Calculated properties

According to PBE0-D3(BJ)//ωB97X-D3(BJ), the product-side complex on the gas-phase ligand-exchange pathway from SnH2Cl2 + AlH3 to SnH3Cl + AlH2Cl (singlet) (remark: not checked against measurements) has an enthalpy at 298 K relative to the separated reactants of -138.4 kJ/mol.
At the r²SCAN+rVV10 level, an O vacancy with added 2 F near the interface of amorphous Al2O3 on SnO(001) (1.1 Å into the amorphous Al2O3 from interface 1) (remark: one site in one model; shallow levels aren't counted) shows a stable charge across the gap of SnO of 0.00 e.
According to r2SCAN, an In atom (bonded to 5 O; 3.59 Å from the defect) at an O vacancy (charge +2; the missing O was bonded to 1 In and 2 Ga; nearest metals Ga at 1.8 Å, In at 2.4 Å, Ga at 2.7 Å, Ga at 3.2 Å and In at 3.6 Å) in amorphous In-Ga-Zn oxide (In:Ga:Zn = 1:1:2) (remark: not checked against measurements; a learned potential made the glass; without the cell's charged background, about 0.2 eV higher per unit of positive charge; with the core hole its sign may differ) has an initial-state In 1s binding-energy shift (relative to its element's mean in the defect-free film) of -0.04 eV and an initial-state In 1s binding-energy shift (relative to the same atom without the defect) of -0.30 eV.
According to DD-r²SCAN, Bi on Si's site next to Te on Si's site in diamond cubic Si [Fd-3m] (in its lowest form at each charge) has a transition level above valence band (+1/0) of 0.95 eV, a pressure coefficient of the transition level's height above the valence band (+1/0) of -10 meV/GPa and a pressure coefficient of the transition level's depth below the conduction band (+1/0) of -7 meV/GPa.
At the harmonic transition-state theory on RPBE//rev-vdW-DF2 level, the reaction Ru(Me-amd)2(CO)2* → Ru(Me-amd)2(CO)* + CO* on Ru(10-15) precovered with 1.8 Me-amd per nm² (1.69 nm² cell, Me-amd: N,N'-dimethylacetamidinate) (remark: any barrier to entering the layer is left out; may be too fast, as any rise to the separated fragments isn't counted) shows a log10 of the reaction probability per collision from the gas (300 °C, if the layer doesn't block it) of -28.1.
According to HSE06 on r²SCAN geometries, CdTe (F-43m) with N on 6.25% of the Te sites (9.0×10²⁰ cm⁻³) (periodic array of neutral dopants, at the undoped r2SCAN+rVV10 lattice, no spin-orbit coupling) (remark: not checked against measurements) has a dopant scattering potential for holes (rms matrix element times cell volume, between states 0.68 Å⁻¹ apart and 0.19 eV from the band edge) of 46 eV Å³.
According to r2SCAN, an iridium atom occupying an yttrium lattice site in rhombohedral FOY (remark: the spin is unsure) has a unpaired electrons (charge +4) of 2, a unpaired electrons (charge +3) of 1, a unpaired electrons (charge +2) of 0.0, a unpaired electrons (charge +1) of 1, a unpaired electrons (charge 0) of 2 and a unpaired electrons (charge -1) of 1.
At the DD-r²SCAN level, a defect pair of a chlorine atom occupying a carbon lattice site and an arsenic atom occupying a silicon lattice site in 4H-CSi (in its lowest form at each charge) (remark: not checked against measurements) shows a relaxation volume (charge +1, Fermi level at the valence band top) of 15.8 Å³, a relaxation volume (charge +1, Fermi level at the conduction band bottom) of 16.3 Å³, a slope of the formation energy with tensile biaxial strain in the (001) plane (charge +1, Fermi level at the valence band top) of -424 meV/%, a slope of the formation energy with tensile strain under uniaxial stress along [100] (charge +1, Fermi level at the valence band top, minimum over orientations) of -177 meV/% and a slope of the formation energy with tensile strain under uniaxial stress along [100] (charge +1, Fermi level at the valence band top, maximum over orientations) of -152 meV/%.
At the optB88-vdW//rev-vdW-DF2 level, the reaction Rh(acac)3* → Rh(acac)2* + acac* on Rh(111) precovered with 1.3 acac per nm² (1.57 nm² cell, acac: acetylacetonate) (remark: the same calculation in rev-vdW-DF2 missed its lab check on clean surfaces' barriers; DFT didn't follow the whole path; the clean surface's value is doubtful; further bonds break past the saddle) shows an energy of the transition state less that on the clean surface, both relative to the gas of 1.55 eV.
According to r2SCAN, a defect pair of a silicon atom occupying a hafnium lattice site and a carbon atom occupying an oxygen lattice site in ferroelectric orthorhombic HfO2 (charge +1, at a 4-fold site of O, C1 symmetry, local vibrational mode: the 4th highest of 4) (remark: its lab check passed, but had no case like this; may lie within the host's longitudinal optical band) has an isotope shift of the harmonic wavenumber (¹³C in place of ¹²C at the defect's C) of -3.8 cm-1 and an isotope shift of the harmonic wavenumber (³⁰Si in place of ²⁸Si at the defect's Si) of -7.3 cm-1.
At the r²SCAN-D4//ωB97X-D3(BJ) level, the reactant complex of the gas-phase silylation ScCp2Cl + Si2H6 → Sc(SiH3)Cp2 + SiH3Cl (singlet) (remark: not checked against measurements) shows an enthalpy at 298 K relative to the separated reactants of -27.0 kJ/mol.
At the r²SCAN-D4/SMD//B3LYP-D4 level, the aqueous oxidation of the Si-Si bond of Si(OH)3-SiH2CH3 (a cluster model of carbon-doped silicon) by HO2⁻ (3 further explicit waters, etchant at 1 mol/L, multistep oxidation) (remark: this method missed its lab check; the change with temperature is unreliable) shows a log10 of the Eyring rate per bond in s⁻¹ (80 °C, 1 mol/L of etchant) of 6.7.
At the LAK ΔSCF on r²SCAN geometries level, a Ga atom (with a share of the trapped electrons; neighbours O at 1.89, 1.94 and 1.95 Å; nearest metal Ga at 2.49 Å; 2.39 Å from the defect) at interstitial H (charge -1; as a hydroxyl; nearest metals Ga at 2.4 Å, Ga at 2.5 Å, Ga at 2.6 Å, Ga at 2.6 Å and Ga at 2.9 Å) in amorphous ternary oxide containing gallium and zinc in a mole ratio of 5 to 1 (remark: not checked against measurements; a learned potential made the glass; metals trap two of the electrons; includes a lasting rearrangement of the glass; without the cell's charged background, about 0.2 eV higher per unit of positive charge) shows a core-level Ga 2p binding-energy shift (relative to its element's mean in the defect-free film) of -0.13 eV.
According to DD-PBE0 on HSE06 geometries, a defect pair of an aluminum-site vacancy and a zinc atom occupying an aluminum lattice site in wurtzite AlN [P6_3mc, hexagonal] (charge -1, spin 3/2, about Cs symmetry, nucleus: Al with 4 N at 1.86 to 1.89 Å, 5.02 Å from the atom with the most spin, mean of 2 alike) (remark: the isotropic part lacks core polarization) has an isotropic ²⁷Al hyperfine coupling a of -9.13 MHz and an axial ²⁷Al hyperfine coupling b (A∥ = a + 2b) of 0.36 MHz.
According to HSE06 on r²SCAN geometries, the monoclinic β polymorph of Ga2O3 (C2/m) with Ga-site P doping (site fraction 4.17%, dopant density 1.6×10²¹/cm³) (periodic array of neutral dopants, site beside 4 O, at the undoped r2SCAN lattice, site symmetry m, no spin-orbit coupling) (remark: not checked against measurements; another form is close in energy, and other methods may prefer it) has a calculated gap between the doped cell's filled and empty bands (at the sampled k-points) of 1.712 eV.
At the ωB97M-V/SMD//B3LYP-D4 level, the aqueous cleavage of the Si-O bond of SiF3-OSiH3 (a cluster model of SiO2) by water (helped by HF) (3 further explicit waters, etchant at 1 mol/L, associative path) (remark: this method missed its lab check; the change with temperature is unreliable; another of the molecules may react from a side branch more easily) shows a Gibbs energy barrier at 80 °C (largest rise from the reactants or any minimum reached first) of 54.7 kJ/mol.
At the PBEsol level, the band of the N-C stretch of CH2 bonded to C and N (mixed with the N-C stretch of CH3 bonded to N; C-C stretch of CH3 bonded to C; the 2nd highest in wavenumber of 3 such; one mode per cell) at the reacting site before the step O-H* + O-Hf(NEtMe)3* → (O)2Hf(NEtMe)2* + HNEtMe (earlier: Hf(NEtMe)4 binds at O-H and loses NEtMe as HNEtMe) on amorphous SiO2 with 4.1 OH/nm² (1.5 nm² cell) (remark: such values missed their lab check in r2SCAN+rVV10; one small patch, and a learned potential made the glass) shows a harmonic wavenumber of 1130 cm-1.
At the r2SCAN level, the metal atom (of those within 4 Å) whose 1s level changes most at an O vacancy (charge +2) in amorphous In-Ga oxide (In:Ga = 1:5) (remark: such values missed their lab check, which had only other elements; a learned potential made the glass; some sites aren't minima in HSE06; most sites include a lasting rearrangement of the glass) shows a size of the quadrupole coupling C_Q of ¹¹⁵In (mean over 6 sites where that is In) of 258 MHz, a size of the quadrupole coupling C_Q of ¹¹⁵In (lowest of 6 sites where that is In) of 166 MHz, a size of the quadrupole coupling C_Q of ¹¹⁵In (highest of 6 sites where that is In) of 372 MHz and a scatter (1σ) of the size of the quadrupole coupling C_Q of ¹¹⁵In (over 6 sites where that is In) of 88 MHz.
At the r²SCAN on r²SCAN+rVV10 geometries level, a surface Pt atom (bonded to H and 9 Pt; 0.1 Å above the adsorbate-free surface's top heavy atom; one of 2 alike) beside reacted dicobalt hexacarbonyl tert-butylacetylene (split into C12H9Co2O6 (on Pt) and H (on Pt)) on bare Pt(111) (coverage 0.94 per nm²) (remark: other products may be lower) shows a Bader charge of Pt (ground state) of -0.02 e and a Bader charge of Pt (with the core hole, counting its charge) of 0.04 e.
According to HSE06 on r²SCAN geometries, an O atom (bonded to 2 Ga and 2 Zn; 2.65 Å from the defect) at interstitial H (charge +1; as a hydroxyl; nearest metals Zn at 2.4 Å, Zn at 2.4 Å, In at 2.5 Å, In at 2.6 Å and Ga at 2.7 Å) in amorphous In-Ga-Zn oxide (In:Ga:Zn = 2:1:2) (remark: such values missed their lab check; a learned potential made the glass) has a quadrupole coupling C_Q of ¹⁷O of -3.01 MHz.
At the RPBE//r²SCAN+rVV10 level, the reaction Y* + 3 F* + Sn(acac)2(g) → YF2(acac)(g) + SnF(acac)(g) at the added Y atom (originally bonded to 6 F) on YF3(010) with one added YF3 unit (1.66 nm² cell) (remark: r2SCAN+rVV10 missed its lab check on which materials etch) shows an overall reaction energy per atom removed of 0.74 eV.
At the TASK level, a Si dangling bond (backed by three C) with N in place of the Si near the interface of SiO2 on 4H-SiC(11-20) (0.8 Å into the 4H-SiC from interface 2) (remark: one site in one model; one charge is only metastable; the same calculation in HSE06 missed its lab check) shows a transition level above valence band of 4H-SiC (+2/+1) of -0.13 eV.
At the LAK ΔSCF on r²SCAN geometries level, a Ga atom (neighbours O at 1.86, 1.88 and 1.94 Å; H at 1.54 Å; nearest metal Ga at 3.12 Å; 1.54 Å from the defect) at interstitial H (charge -1; as H on metal; nearest metals Ga at 1.5 Å, Ga at 2.5 Å, Ga at 3.0 Å, Ga at 3.1 Å and Ga at 3.3 Å) in amorphous In-Ga oxide (In:Ga = 1:2) (remark: not checked against measurements; a learned potential made the glass; usually not the lowest form at this charge; without the cell's charged background, about 0.2 eV higher per unit of positive charge) shows a core-level Ga 2p binding-energy shift (relative to its element's mean in the defect-free film) of -0.34 eV.
At the r²SCAN+rVV10 on r²SCAN geometries level, an extra Ir atom in amorphous ZrSiO4 (charge 0, mean over cells' lowest sites) (remark: not checked against measurements; a learned potential made the glass) shows a solution energy (against bulk Ir) of 3.48 eV and a solution energy (against a free Ir atom) of -4.09 eV.
According to PBEsol, a single Pt adatom at an A step (with a square microfacet) of Zn(0001) (remark: the same calculation in r2SCAN+rVV10 missed its lab check on metal adatoms; the adatom is metastable, as it's lower once it enters or rearranges the surface) has an adsorption energy at the step's foot, from the free atom (negative if bound) of -6.395 eV.
At the r²SCAN+rVV10//rev-vdW-DF2 level, the reaction SiI2(CH3)2* → SiI2CH3* + CH3* on Cu(111) (remark: not checked against measurements) shows a reaction energy (each species adsorbed separately) of 0.96 eV.
At the HSE06 on r²SCAN geometries level, interstitially incorporated Rh in amorphous TeO2 (charge 0, mean over cells) (remark: not checked against measurements; a learned potential made the glass; a lower path may be missing) shows a barrier to migrate 10 Å from its lowest site of 2.10 eV.
At the PBEsol level, the band of the bend of NH bonded to two Si (mixed with the wag of NH2 bonded to Si; torsion of NH2 bonded to Si; the lower in wavenumber of 2 such; one mode per cell) at the reacting site after the step Mo(CO)6 → Mo(CO)5* + CO on β-Si3N4(0001) with NH2 and NH coverages of 6.0 and 6.0 nm⁻² (1.5 nm² cell) (remark: such values missed their lab check in r2SCAN+rVV10; the product may have lower forms; less sure, as it couples to atoms that were held) shows a harmonic wavenumber of 732 cm-1.
At the RPBE level, In migration by the vacancy mechanism in hcp Co [P63/mmc] (path: the lowest for long-range travel, on Co's site, paired with a vacancy of Co) shows a migration barrier of 1.10 eV.
At the r²SCAN+rVV10 level, the etch step *OH + *OH → *O + H2O(g) (H2O forming from OH and a neighbouring OH; once the site has reacted with 2 HBr) on clean rutile SnO2(110) surface (1.29 nm² cell) (remark: not checked against measurements; sensitive to the slab's thickness; the initial surface may have a lower form) shows an activation barrier of 2.36 eV and a reverse barrier (from the adsorbed products) of 0.69 eV.
At the r2SCAN level, an O atom (bonded to 1 In, 1 Ga and 1 Zn; 3.48 Å from the defect) at an O vacancy (charge 0; the missing O was bonded to 1 In, 1 Ga and 1 Zn; nearest metals In at 2.3 Å, Zn at 2.3 Å, Ga at 2.6 Å, Ga at 2.6 Å and Zn at 3.2 Å) in amorphous In-Ga-Zn oxide (In:Ga:Zn = 1:4:1) (remark: not checked against measurements; a learned potential made the glass; it may ionize in a larger cell; includes a lasting rearrangement of the glass; with the core hole its sign may differ) shows an initial-state O 1s binding-energy shift (relative to its element's mean in the defect-free film) of -0.20 eV and an initial-state O 1s binding-energy shift (relative to the same atom without the defect) of 0.07 eV.
According to r²SCAN+rVV10//rev-vdW-DF2, the reaction Ni(dmap)* → Ni(CH3N(CH3)CH2C(CH3)O)* + H* on Al-terminated NiAl(100) (dmap: 1-dimethylamino-2-propoxide) (remark: the same calculation in rev-vdW-DF2 missed its lab check; the barrier may be too low, as DFT didn't follow the whole path) has an activation barrier from the adsorbed reactant of 1.43 eV.